DFT-PBEsol run on tetragonal Ag2CuSbS4 (space group I-4) finished: K0 = 68 GPa